First-principles data

crystal, symmetry, case, theory, remark, result
hexagonal cobalt metal, "P63/mmc, #194", "freestanding [2-1-10]-oriented nanowire, 0.87 nm in diameter,, 14 atoms in one repeat length", PBEsol, not checked against measurements, per-atom excess energy E_exc vs. bulk (0 K) 0.883 eV atom⁻¹; excess energy normalized by the nominal surface area at 0 K 2.96 J m⁻²
Au, Fm-3m, "free-standing 1.19 nm thick (111) film, 5 atomic layers", r²SCAN, not checked against measurements, per-atom excess energy E_exc vs. bulk (0 K) 0.160 eV atom⁻¹; excess energy normalized by the nominal surface area at 0 K 0.87 J m⁻²
cubic ruthenium monosilicide, "Pm-3m, #221", "freestanding [110]-oriented nanowire, 0.78 nm in diameter,, modeled as a periodic Ru8Si8 cell of 16 atoms", RPBE on rescaled r2SCAN geometries, not checked against measurements, per-atom excess energy E_exc vs. bulk (0 K) 0.836 eV atom⁻¹; excess energy normalized by the nominal surface area at 0 K 2.07 J m⁻²
cubic Al1 Ir1, "Pm-3m, #221", "freestanding 1.12-nm-thick (111)-oriented thin film, 13-layer slab, Al-terminated on both sides", PBEsol on rescaled r2SCAN geometries, not checked against measurements, "formation energy per atom relative to the bulk compound at 0 K (chemical potential of excess atoms taken from aluminum metal) 0.230 eV atom⁻¹; nominal-area surface energy γ (0 K, excess atoms at the chemical potential of bulk Al metal) 1.55 J m⁻²"
orthorhombic nickel monosilicide, "Pnma, #62", "freestanding 1.11-nm-thick (001)-oriented thin film, 16 atomic layers, Si termination top and bottom, bulk-truncated d_12(Si–Ni) = 0.59 Å", RPBE on rescaled r2SCAN geometries, not checked against measurements, per-atom excess energy E_exc vs. bulk (0 K) 0.229 eV atom⁻¹; excess energy normalized by the nominal surface area at 0 K 1.66 J m⁻²
TaAs, I41md, "free-standing 1.64 nm diameter [100] nanowire, 42 atoms per repeat, as Ta21As21", r²SCAN, "not checked against measurements; partly reconstructed from the ideal cut; magnetic here, unlike the bulk, perhaps spuriously", per-atom excess energy E_exc vs. bulk (0 K) 0.546 eV atom⁻¹; excess energy normalized by the nominal surface area at 0 K 2.07 J m⁻²
cubic iridium, "Fm-3m, #225", "freestanding [111]-oriented nanowire, 0.44 nm in diameter,, 7 atoms in one repeat length", r²SCAN, "not checked against measurements; magnetic here, unlike the bulk, perhaps spuriously", per-atom excess energy E_exc vs. bulk (0 K) 2.721 eV atom⁻¹; excess energy normalized by the nominal surface area at 0 K 3.33 J m⁻²
hexagonal tungsten monocarbide, "P-6m2, #187", "freestanding 2.41-nm-thick (0001)-oriented thin film, 17-layer slab, W-terminated on both sides", RPBE on rescaled r2SCAN geometries, not checked against measurements, "formation energy per atom relative to the bulk compound at 0 K (chemical potential of excess atoms taken from tungsten metal) 0.171 eV atom⁻¹; nominal-area surface energy γ (0 K, excess atoms at the chemical potential of bulk W metal) 3.12 J m⁻²"
cubic cobalt monoaluminide, "Pm-3m, #221", "freestanding [110]-oriented nanowire, 1.31 nm in diameter,, modeled as a periodic Al24Co24 cell of 48 atoms", r2SCAN on rescaled PBEsol geometries, not checked against measurements, per-atom excess energy E_exc vs. bulk (0 K) 0.590 eV atom⁻¹; excess energy normalized by the nominal surface area at 0 K 2.76 J m⁻²
tetragonal tungsten silicide, "I4/mmm, #139", "freestanding 0.68-nm-thick (110)-oriented thin film, 3 ML thick", PBEsol on rescaled r2SCAN geometries, not checked against measurements, per-atom excess energy E_exc vs. bulk (0 K) 0.623 eV atom⁻¹; excess energy normalized by the nominal surface area at 0 K 2.54 J m⁻²
cubic elemental rhodium, "Fm-3m, #225", "freestanding 0.44-nm-thick (111)-oriented thin film, 2 ML thick", r²SCAN, "not checked against measurements; the relaxation wasn't fully converged; magnetic here, unlike the bulk, perhaps spuriously", per-atom excess energy E_exc vs. bulk (0 K) 0.868 eV atom⁻¹; excess energy normalized by the nominal surface area at 0 K 2.22 J m⁻²
cubic rhodium aluminide, "Pm-3m, #221", "freestanding [111]-oriented nanowire, 0.44 nm in diameter,, modeled as a periodic Al3Rh3 cell of 6 atoms", PBEsol on rescaled r2SCAN geometries, not checked against measurements, per-atom excess energy E_exc vs. bulk (0 K) 1.941 eV atom⁻¹; excess energy normalized by the nominal surface area at 0 K 2.61 J m⁻²
cubic molybdenum, "Im-3m, #229", "freestanding 1.18-nm-thick (111)-oriented thin film, 13 ML thick", r²SCAN, not checked against measurements, per-atom excess energy E_exc vs. bulk (0 K) 0.534 eV atom⁻¹; excess energy normalized by the nominal surface area at 0 K 3.23 J m⁻²
CoSi, P213, "free-standing 0.43 nm diameter [100] nanowire, 6 atoms per repeat, as Co3Si3", PBEsol on rescaled r2SCAN geometries, not checked against measurements; partly reconstructed from the ideal cut, per-atom excess energy E_exc vs. bulk (0 K) 1.647 eV atom⁻¹; excess energy normalized by the nominal surface area at 0 K 2.68 J m⁻²
tetragonal dimolybdenum nitride, "I41/amd, #141", "freestanding [001]-oriented nanowire, 0.59 nm in diameter,, modeled as a periodic Mo12N6 cell of 18 atoms", r²SCAN, not checked against measurements, per-atom excess energy E_exc vs. bulk (0 K) 1.279 eV atom⁻¹; excess energy normalized by the nominal surface area at 0 K 2.52 J m⁻²
cubic Al1 Pt1, "P213, #198", "freestanding [110]-oriented nanowire, 0.46 nm in diameter,, modeled as a periodic Al4Pt4 cell of 8 atoms", PBEsol on rescaled r2SCAN geometries, not checked against measurements; partly reconstructed from the ideal cut, per-atom excess energy E_exc vs. bulk (0 K) 1.673 eV atom⁻¹; excess energy normalized by the nominal surface area at 0 K 2.15 J m⁻²
TiAl, P4/mmm, "free-standing 0.45 nm diameter [001] nanowire, indices of the four-atom cell, 4 atoms per repeat, as Al2Ti2", RPBE on rescaled r2SCAN geometries, not checked against measurements, per-atom excess energy E_exc vs. bulk (0 K) 1.616 eV atom⁻¹; excess energy normalized by the nominal surface area at 0 K 1.77 J m⁻²
Cu, Fm-3m, "free-standing 0.62 nm thick (111) film, 3 atomic layers", r²SCAN, not checked against measurements, per-atom excess energy E_exc vs. bulk (0 K) 0.355 eV atom⁻¹; excess energy normalized by the nominal surface area at 0 K 1.54 J m⁻²
TiN, Fm-3m, "free-standing 0.57 nm diameter [110] nanowire, 8 atoms per repeat, as Ti4N4", PBEsol on rescaled r2SCAN geometries, not checked against measurements, per-atom excess energy E_exc vs. bulk (0 K) 1.188 eV atom⁻¹; excess energy normalized by the nominal surface area at 0 K 2.89 J m⁻²
cubic wolfram, "Im-3m, #229", "freestanding [111]-oriented nanowire, 1.19 nm in diameter,, 19 atoms in one repeat length", PBEsol on rescaled r2SCAN geometries, not checked against measurements, per-atom excess energy E_exc vs. bulk (0 K) 1.275 eV atom⁻¹; excess energy normalized by the nominal surface area at 0 K 3.83 J m⁻²
hexagonal elemental ruthenium, "P63/mmc, #194", "freestanding 0.7-nm-thick (10-10)-oriented thin film, 6 atomic layers thick, outermost Ru layer on each side 0.78 Å from the subsurface layer before relaxation", r²SCAN, "not checked against measurements; magnetic here, unlike the bulk, perhaps spuriously", per-atom excess energy E_exc vs. bulk (0 K) 0.755 eV atom⁻¹; excess energy normalized by the nominal surface area at 0 K 3.14 J m⁻²
orthorhombic titanium disilicide, "Cmcm, #63", "freestanding 0.9-nm-thick (010)-oriented thin film, 6 atomic layers, Si termination top and bottom, bulk-truncated d_12(Si–Ti) = 1.99 Å", r²SCAN, not checked against measurements, energy ΔE above the bulk crystal at T = 0 K with diamond-phase Si as the reservoir for atoms in excess of stoichiometry 0.392 eV atom⁻¹; 0 K surface excess energy per nominal area with a diamond-cubic silicon reservoir for off-stoichiometric atoms 2.00 J m⁻²
tetragonal copper dialuminide, "I4/mcm, #140", "freestanding [100]-oriented nanowire, 1 nm in diameter,, modeled as a periodic Al22Cu11 cell of 33 atoms", PBEsol on rescaled r2SCAN geometries, not checked against measurements; partly reconstructed from the ideal cut, per-atom excess energy E_exc vs. bulk (0 K) 0.549 eV atom⁻¹; excess energy normalized by the nominal surface area at 0 K 1.53 J m⁻²
cubic metallic silver, "Fm-3m, #225", "freestanding 4.98-nm-thick (111)-oriented thin film, 21 ML thick", r²SCAN, not checked against measurements, per-atom excess energy E_exc vs. bulk (0 K) 0.039 eV atom⁻¹; excess energy normalized by the nominal surface area at 0 K 0.90 J m⁻²